## (210) SrZn11 surface in I41/amd
RPBE results
remark: on (210), C next to Sr, O to Sr and Zn
dissociative chemisorption energy of CO2 with fragments on neighbouring sites at the RPBE level: 0.14 eV

## (111) MnCo7 surface in Fm-3m
RPBE results
remark: on the MnCo3 side of (111), C next to Co, O to Co and Mn
dissociative chemisorption energy of CO2 with fragments on neighbouring sites at the RPBE level: -0.78 eV

## In7AlSb8 in F-43m, (110) surface
RPBE results
remark: on the In3AlSb4 side of (110), C nearest to In, O to Al and Sb
dissociative chemisorption energy of CO2 with fragments on neighbouring sites at the RPBE level: 0.49 eV

## Hf3Cu2Ge3 in Cmcm, (130) surface
RPBE results
remark: on (130), C next to Hf, O to Cu and Hf
dissociative chemisorption energy of CO2 with fragments on neighbouring sites at the RPBE level: -1.31 eV

## (001) Mn2Fe4Ga2H surface in P4/mmm
RPBE results
remark: on the Mn2H side of (001), next to Mn
dissociative chemisorption energy of CO2 with fragments on neighbouring sites at the RPBE level: -0.78 eV

## (102) Ga2GeTe surface in I-42d
RPBE results
remark: on (102), C nearest to Ga, O to Ga and Ge
dissociative chemisorption energy of CO2 with fragments on neighbouring sites at the RPBE level: 0.76 eV

## (10-10) KMo3Se3 surface in P63/m
RPBE results
remark: on (10−10), C nearest to K, O to K and Se
dissociative chemisorption energy of CO2 with fragments on neighbouring sites at the RPBE level: 2.71 eV

## BaYCuS3 in Cmcm, (130) surface
RPBE results
remark: on (130), C next to Cu, O to Cu, S and Y
dissociative chemisorption energy of CO2 with fragments on neighbouring sites at the RPBE level: 1.87 eV

## (011) Ba3In4Bi4 surface in Immm
RPBE results
remark: on (011), C nearest to Ba, O to Ba and Bi
dissociative chemisorption energy of CO2 with fragments on neighbouring sites at the RPBE level: 1.06 eV

## (001) Zr5TcZn4 surface in P4/mmm
RPBE results
remark: on the Zr side of (001), next to Tc and Zr
dissociative chemisorption energy of CO2 with fragments on neighbouring sites at the RPBE level: -3.85 eV

## In2SbP in I-42d, (102) surface
RPBE results
remark: on (102), C nearest to In, O to P
dissociative chemisorption energy of CO2 with fragments on neighbouring sites at the RPBE level: 1.24 eV